compound  symmetry  case  method  WF [eV]
ordered Zr0.8Ti0.2N (310)  I4/m  -  DFT (r2SCAN)  2.21
Hf2ZnN (041)  Cmcm  -  DFT (r2SCAN)  4.03
Y2Si  I4/mmm  (100) surface  DFT (r2SCAN)  3.34
TcFeAl  I4mm  (110) surface  DFT (r2SCAN)  4.65